Compound  Space group  Method  Result
Ag3AlGe2  P6_3/mmc  r2SCAN  ρ 7.88 g/cm3; energy relative to competing phases 223 meV per atom; cohesive energy 3.15 eV/atom; Fermi-level density of states 0.32 per eV per atom
Cu4MgO5  I4/m  r2SCAN  ρ 6.18 g/cm3; energy relative to competing phases 128 meV per atom; cohesive energy 4.23 eV/atom